r²SCAN predicts that Ag2Al2Se3Te (No. 5) ((001) biaxial strain, ε = -3%) has a strain energy per atom of 9.796 meV atom⁻¹ and an average in-plane stress (tensile positive) of -2.012 GPa.
PET-OMAD-S+D3(BJ) (machine-learned potential) gives Zn5Se4Te (I-4m2) (+1% biaxial strain in the (100) plane) a strain energy per atom of 1.631 meV atom⁻¹ and an average in-plane stress (tensile positive) of 1.149 GPa.
SCAN+rVV10 predicts that Ba4PbO5 (No. 79) ((001) biaxial strain, ε = +2%) has a strain energy per atom of 6.534 meV atom⁻¹ and an average in-plane stress (tensile positive) of 2.655 GPa.
PET-MAD-S 1.6 (machine-learned potential) gives Sn2GeSi2 (No. 166) ((0001) biaxial strain, ε = +0.8%) a strain energy per atom of 1.121 meV atom⁻¹ and an average in-plane stress (tensile positive) of 0.879 GPa.
LDA gives Ge3Si7 (No. 160) ((0001) biaxial strain, ε = +0.75%) a strain energy per atom of 1.484 meV atom⁻¹ and an average in-plane stress (tensile positive) of 1.505 GPa.
r²SCAN gives Al2AsSb (No. 122) ((001) biaxial strain, ε = +2.4%) a strain energy per atom of 9.071 meV atom⁻¹ and an average in-plane stress (tensile positive) of 2.270 GPa.
HSE06+D3(BJ) predicts that Mo3S3Se2Te (No. 156) (+1.6% axial strain along [1-100] at fixed cross-section) has a strain energy per atom of 3.217 meV atom⁻¹ and a longitudinal stress in uniaxial tension (+) or compression (−) of 3.408 GPa.
LDA gives LiI (P-3m1) (+1% uniaxial strain along [1-100]) a strain energy per atom of 0.070 meV atom⁻¹ and a longitudinal stress in uniaxial tension (+) or compression (−) of 0.085 GPa.
revTPSS gives TaP (No. 109) (uniaxially strained by -1.2% along [001]) a strain energy per atom of 1.771 meV atom⁻¹ and a longitudinal stress in uniaxial tension (+) or compression (−) of -2.784 GPa.
MACE-MPA-0 (machine-learned potential) gives PdIn (No. 221) (uniaxially strained by +0.75% along [111]) a strain energy per atom of 0.340 meV atom⁻¹ and a longitudinal stress in uniaxial tension (+) or compression (−) of 0.789 GPa.
GGA-PBEsol predicts that monoclinic Y2O3 (under +3.38% shear between [100] and [010]) has a strain energy per atom of 4.651 meV atom⁻¹ and a σ_shear of 3.269 GPa.
PET-MAD-S 1.6 (machine-learned potential) predicts that K2HgSnSe4 (No. 121) ((001) biaxial strain, ε = +1.5%) has a strain energy per atom of 1.764 meV atom⁻¹ and an average in-plane stress (tensile positive) of 0.641 GPa.
r2SCAN+SOC gives SrCaNI (P-3m1) (-1.5% biaxial strain in the (0001) plane) a strain energy per atom of 4.433 meV atom⁻¹ and an average in-plane stress (tensile positive) of -1.953 GPa.
GGA-PBEsol gives BaYCuSe3 (Cmcm) (-3% biaxial strain in the (001) plane, other dimensions held) a strain energy per atom of 19.39 meV atom⁻¹ and an average in-plane stress (tensile positive) of -4.500 GPa.
MS2 predicts that wurtzite ZnTe (No. 186) (under +2.4% shear between [11-20] and [0001]) has a strain energy per atom of 0.841 meV atom⁻¹ and a σ_shear of 0.424 GPa.
GGA-PBEsol gives hexagonal Al4SiC4 ((0001) biaxial strain, ε_∥ = +1.5%, ε_⊥ = 0) a strain energy per atom of 7.327 meV atom⁻¹ and an average in-plane stress (tensile positive) of 6.738 GPa.
PET-OMat-S (machine-learned potential) gives Y5InN6 (No. 10) ((010) biaxial strain, ε_∥ = +2.4%, ε_⊥ = 0) a strain energy per atom of 17.85 meV atom⁻¹ and an average in-plane stress (tensile positive) of 7.935 GPa.
SevenNet-0 (machine-learned potential) gives BaSeBr (No. 71) (-4.5% axial strain along [010] at fixed cross-section) a strain energy per atom of 7.690 meV atom⁻¹ and a longitudinal stress in uniaxial tension (+) or compression (−) of -1.539 GPa.
PET-OMat-S (machine-learned potential) gives scheelite-type BaMoO4 (I41/a) (+1.5% biaxial strain in the (001) plane, other dimensions held) a strain energy per atom of 3.052 meV atom⁻¹ and an average in-plane stress (tensile positive) of 1.796 GPa.
r²SCAN predicts that LaLuCu2O2Se2 (P4mm) (-1.6% uniaxial strain along [100]) has a strain energy per atom of 2.009 meV atom⁻¹ and a longitudinal stress in uniaxial tension (+) or compression (−) of -2.369 GPa.
r²SCAN predicts that Hf2N2Se (No. 194) ((0001) biaxial strain, ε = +0.75%) has a strain energy per atom of 1.857 meV atom⁻¹ and an average in-plane stress (tensile positive) of 2.624 GPa.
optPBE-vdW predicts that Ag2HgGeS3Te (Cm) (+1.5% biaxial strain in the (001) plane) has a strain energy per atom of 1.210 meV atom⁻¹ and an average in-plane stress (tensile positive) of 0.512 GPa.
PET-OMAD-S (machine-learned potential) gives Y2AlSi2 (No. 71) ((001) biaxial strain, ε = -1%) a strain energy per atom of 2.253 meV atom⁻¹ and an average in-plane stress (tensile positive) of -1.840 GPa.
MACE-MPA-0 (machine-learned potential) predicts that Co4PtAl5 (No. 123) (under +2.25% shear between [110] and [001]) has a strain energy per atom of 2.261 meV atom⁻¹ and a σ_shear of 2.646 GPa.